Computed values

cyclo[CH2CH2CH2CH2CH2CH2] adsorbed on Si/Ti-terminated Ti5Si3(0001)
functional: r2SCAN+rVV10//rev-vdW-DF2
remark: the same calculation in rev-vdW-DF2 missed its lab check; run without spin, with rev-vdW-DF2's change with spin added; the program warned about an electronic state
adsorption energy ΔE_ads (exothermic negative): -0.72 eV
ΔEf [CH4(g)/H2(g) reference]: 3.62 eV

hexafluoroacetylacetone (enol form) adsorbed on clean Ti(0001), undissociated, 0.84 molecules/nm²
functional: rev-vdW-DF2
remark: the same calculation in r2SCAN+rVV10 missed its lab check; the program warned about an electronic state; at best metastable, as a reacted form is lower in r2SCAN+rVV10
adsorbate binding energy Eb (more negative = stronger binding): -5.41 eV

HMe-amd adsorbed on Ni/Si-terminated NiSi(010) (axes b < a < c), HMe-amd: N,N'-dimethylacetamidine
functional: optB88-vdW//rev-vdW-DF2
remark: the same calculation in rev-vdW-DF2 missed its lab check
adsorption energy ΔE_ads (exothermic negative): -2.34 eV
reaction energy to form it from the gases CH4, NH3 and H2: 2.15 eV

Rh(hfac)(CO)2 adsorbed on Rh(111) precovered with 11.4 Al per nm², 1.57 nm² cell, hfac: hexafluoroacetylacetonate
functional: RPBE//rev-vdW-DF2
remark: the same calculation in rev-vdW-DF2 missed its lab check on clean surfaces; the surface itself rearranges; it may split as it lands; the layer has a lower arrangement that the search missed; the search may have missed a lower arrangement of the layer
adsorption energy ΔE_ads (exothermic negative): -3.27 eV

Mo(acac)3 adsorbate on the (110) face of Mo bearing an adlayer of 14.3 aluminum atoms per square nanometer, 1.75 nm² cell, acac: acetylacetonate
functional: rev-vdW-DF2
remark: this method missed its lab check on clean surfaces
adsorption energy ΔE_ads (exothermic negative): -0.68 eV

Ru(C6H6)(chd) adsorbed on Ru(10-15) precovered with 5.9 CO per nm², 1.69 nm² cell, chd: 1,3-cyclohexadiene
functional: RPBE//rev-vdW-DF2
remark: the same calculation in rev-vdW-DF2 missed its lab check on clean surfaces; an adsorbate's ring lies on the surface, and has nearly left its metal
adsorption energy ΔE_ads (exothermic negative): -0.06 eV

surface-bound MoBr3 on (10-11)-oriented hexagonal MoSi2 with silicon termination
functional: rev-vdW-DF2
remark: this method missed its lab check; the surface itself rearranges; some starts fell apart, so it may be short-lived
adsorption energy ΔE_ads (exothermic negative): -4.08 eV
formation energy relative to Mo(s), HBr(g) and H2(g): -3.20 eV

TiCpCl3 adsorbed on Al-terminated Al3Ti(110) precovered with 5.0 C2H5 per nm², simulation cell of 1.4 nm² in the surface plane
functional: r2SCAN+rVV10//rev-vdW-DF2
remark: the same calculation in rev-vdW-DF2 missed its lab check on clean surfaces
adsorption energy ΔE_ads (exothermic negative): -0.50 eV